Within r2SCAN, Sr5MgAg2 (space group I4/mcm) is found to have an imaginary part of the dielectric constant due to interband transitions at 0.5 eV of 74, an imaginary part of the dielectric constant due to interband transitions at 0.75 eV of 51, an imaginary part of the dielectric constant due to interband transitions at 1 eV of 29, an imaginary part of the dielectric constant due to interband transitions at 1.25 eV of 18, an imaginary part of the dielectric constant due to interband transitions at 1.5 eV of 14 and an imaginary part of the dielectric constant due to interband transitions at 2 eV of 6.1.
Ga5P3Te3 (space group Pmm2, orthorhombic) was studied in r2SCAN+rVV10, where its imaginary part of the dielectric constant due to interband transitions at 0.5 eV equals 0.37, its imaginary part of the dielectric constant due to interband transitions at 0.75 eV equals 0.36, its imaginary part of the dielectric constant due to interband transitions at 1 eV equals 0.65, its imaginary part of the dielectric constant due to interband transitions at 1.25 eV equals 0.62, its imaginary part of the dielectric constant due to interband transitions at 1.5 eV equals 0.63 and its imaginary part of the dielectric constant due to interband transitions at 2 eV equals 2.5.
Ca2Pt7CuP3 (space group I-4m2, tetragonal) was studied in r2SCAN, where its imaginary part of the dielectric constant due to interband transitions at 0.5 eV equals 52, its imaginary part of the dielectric constant due to interband transitions at 0.75 eV equals 49, its imaginary part of the dielectric constant due to interband transitions at 1 eV equals 49, its imaginary part of the dielectric constant due to interband transitions at 1.25 eV equals 39, its imaginary part of the dielectric constant due to interband transitions at 1.5 eV equals 27 and its imaginary part of the dielectric constant due to interband transitions at 2 eV equals 20.
Within r2SCAN, RhIr3Ge4 (space group Pm, monoclinic) is found to have an imaginary part of the dielectric constant due to interband transitions at 3 eV of 13 and an imaginary part of the dielectric constant due to interband transitions at 5 eV of 12.
CuAu2Sn4 (space group C2/m, monoclinic) was studied in r2SCAN, where its imaginary part of the dielectric constant due to interband transitions at 3 eV equals 9.5 and its imaginary part of the dielectric constant due to interband transitions at 5 eV equals 4.1.
LaCu6Au6 (space group Immm) was studied in r2SCAN, where its imaginary part of the dielectric constant due to interband transitions at 0.5 eV equals 112, its imaginary part of the dielectric constant due to interband transitions at 0.75 eV equals 80, its imaginary part of the dielectric constant due to interband transitions at 1 eV equals 53, its imaginary part of the dielectric constant due to interband transitions at 1.25 eV equals 29, its imaginary part of the dielectric constant due to interband transitions at 1.5 eV equals 21 and its imaginary part of the dielectric constant due to interband transitions at 2 eV equals 13.
Within r2SCAN, Ta4N5 (space group I4/m) is found to have an imaginary part of the dielectric constant due to interband transitions at 0.5 eV of 1.0, an imaginary part of the dielectric constant due to interband transitions at 0.75 eV of 2.1, an imaginary part of the dielectric constant due to interband transitions at 1 eV of 8.0, an imaginary part of the dielectric constant due to interband transitions at 1.25 eV of 15, an imaginary part of the dielectric constant due to interband transitions at 1.5 eV of 26 and an imaginary part of the dielectric constant due to interband transitions at 2 eV of 26.
Ba3In4Al2 (space group C2/m, monoclinic) was studied in r2SCAN, where its imaginary part of the dielectric constant due to interband transitions at 3 eV equals 11 and its imaginary part of the dielectric constant due to interband transitions at 5 eV equals 6.0.
Zr3C (space group Immm) was studied in r2SCAN, where its imaginary part of the dielectric constant due to interband transitions at 3 eV equals 11 and its imaginary part of the dielectric constant due to interband transitions at 5 eV equals 8.7.
Hg4Te2SeS (space group I-42m) was studied in r2SCAN+rVV10, where its imaginary part of the dielectric constant due to interband transitions at 3 eV equals 7.6 and its imaginary part of the dielectric constant due to interband transitions at 5 eV equals 9.6.
Within r2SCAN+rVV10, In5Bi3 (space group I4/mcm) is found to have an imaginary part of the dielectric constant due to interband transitions at 0.5 eV of 187, an imaginary part of the dielectric constant due to interband transitions at 0.75 eV of 146, an imaginary part of the dielectric constant due to interband transitions at 1 eV of 101, an imaginary part of the dielectric constant due to interband transitions at 1.25 eV of 71, an imaginary part of the dielectric constant due to interband transitions at 1.5 eV of 54 and an imaginary part of the dielectric constant due to interband transitions at 2 eV of 26.
Within r2SCAN, Sc4NiPt5 (space group C2/m) is found to have an imaginary part of the dielectric constant due to interband transitions at 3 eV of 14 and an imaginary part of the dielectric constant due to interband transitions at 5 eV of 9.0.
Within r2SCAN, Cu5Sn (space group Cmmm, orthorhombic) is found to have an imaginary part of the dielectric constant due to interband transitions at 0.5 eV of 72, an imaginary part of the dielectric constant due to interband transitions at 0.75 eV of 25, an imaginary part of the dielectric constant due to interband transitions at 1 eV of 18, an imaginary part of the dielectric constant due to interband transitions at 1.25 eV of 7.9, an imaginary part of the dielectric constant due to interband transitions at 1.5 eV of 5.5 and an imaginary part of the dielectric constant due to interband transitions at 2 eV of 6.8.
YNiGaAl3 (space group Cmcm) was studied in r2SCAN, where its imaginary part of the dielectric constant due to interband transitions at 3 eV equals 19 and its imaginary part of the dielectric constant due to interband transitions at 5 eV equals 8.2.
Y3ZnC (space group Pnma, orthorhombic) was studied in r2SCAN, where its imaginary part of the dielectric constant due to interband transitions at 3 eV equals 11 and its imaginary part of the dielectric constant due to interband transitions at 5 eV equals 5.1.
Within r2SCAN, ordered Zr2In0.5Ga0.5 (space group P4/mcc, tetragonal) is found to have an imaginary part of the dielectric constant due to interband transitions at 3 eV of 10 and an imaginary part of the dielectric constant due to interband transitions at 5 eV of 9.2.